DFT results

crystal & symmetry & functional & remark & highest zone-center phonon frequency [cm⁻¹] \\
\hline
Ga2Se2S & Cc & r2SCAN & without LO-TO splitting & 325 \\
monoclinic Co(O2)F2 & P2/c & r2SCAN+U+rVV10 & without LO-TO splitting & 1614 \\
rhombohedral KTlO2 & R-3m & r2SCAN & without LO-TO splitting & 430 \\
mullite-type LaMn2O5 & - & r2SCAN+U & without LO-TO splitting & 666 \\
monoclinic MnTiS4 & P2/m & r2SCAN+rVV10 & has imaginary modes; without LO-TO splitting & 380 \\
monoclinic BaZrS3 & Cc & r2SCAN+rVV10 & has imaginary modes; without LO-TO splitting & 372 \\
hexagonal BaAgP & P6_3/mmc & r2SCAN+rVV10 & without LO-TO splitting & 226 \\
triclinic BaFe(BO3)2 & P-1 & r2SCAN+U & without LO-TO splitting & 1264 \\
MgHfNi2Bi2 & I-42d & r2SCAN & without LO-TO splitting & 234 \\
CuMoF6 & P-1 & r2SCAN+U & without LO-TO splitting & 603 \\
olivine FePO4 & Pnma & r2SCAN+U & without LO-TO splitting & 1228 \\
orthorhombic AgAuF3 & Pmmn & r2SCAN & has imaginary modes; without LO-TO splitting & 502 \\